First-principles data

crystal; method; remark; diffusion barrier of the Ru interstitial or interstitialcy along [1-30] [eV]
GB diffusion of Ru in the Σ5 (310)[001] symmetric tilt GB of fcc Rh; PBEsol; "the same calculation in r2SCAN missed its lab check; may depend on the cell's width"; 0.49